## AgLaCaTe3 (space group #11)
PET-OMat-S (machine-learned potential) results
polycrystalline shear modulus in the Voigt-Reuss-Hill approximation: 18.60 GPa
Young's modulus (Voigt–Reuss–Hill average): 47.53 GPa
ν_H: 0.278
v_L (polycrystal): 3.229 km/s
isotropic aggregate V_S: 1.791 km/s
Debye temperature from elastic constants: 187.2 K